Computed values

| formula | system | method | remark | formation energy referenced to gas-phase CH4, HI and H2 [eV] |
|---|---|---|---|---|
| CH3CHI(ads) on CH2CHCH2-precovered Rh(111) with a CH2CHCH2 areal density of 3.0 × 10^14 cm⁻² | 1.01 nm² surface supercell | r2SCAN+rVV10//rev-vdW-DF2 | the same calculation in rev-vdW-DF2 missed its lab check on clean surfaces; the layer rearranges into a higher form than its reference, and a lower one may exist; an adsorbed state may be short-lived; the slab's lower magnetic state isn't used | 0.91 |